Computed values

When CoGaAl (#139) is calculated with DFT-r2SCAN, the average volume per atom is 14.8 Å3/atom. When Ca2Mg3CdNiS7 (P1) is calculated with DFT-r2SCAN, the largest atomic magnetic moment is 1.50 μB, the net magnetization is 0.00 T and the energetic preference for ferromagnetism over the lowest-lying alternative ordering is -2 meV per magnetic atom. When the (01-13) face of Hf₃TaFe₈ (#156) is calculated with DFT-r2SCAN, the γ_surf is 2.68 J/m2. When VZn₂ (#191) is calculated with r2SCAN+D4, the average volume per atom is 14.2 Å3/atom. When Y2Sc2ZrP3 (P21/c) is calculated with DFT-r2SCAN, the average volume per atom is 20.2 Å3/atom. When MgHfVN₃ (#11) (double counting: fixed, bands: pbesol, kelvin: 600) is calculated with PBEsol+DMFT at 600 K with a fixed double counting, paramagnetic, the energy gap from paramagnetic DMFT is 0.0 eV, the DMFT mass enhancement is 1.94, the DMFT-calculated electronic heat capacity coefficient per f.u. is 11.4 mJ/(mol K²), the largest long-lived local moment along one axis in paramagnetic DMFT is 0.76 μB and the maximum root-mean-square z component of the instantaneous local moment in DMFT is 1.89 μB. We ran r2SCAN+U on CaTi2O4 (Pnma) and found that its bulk modulus B is 171 GPa. We ran r2SCAN+rVV10 on Mg₃O₂S (#12) and found that its formation energy per atom is -2.50 eV/atom.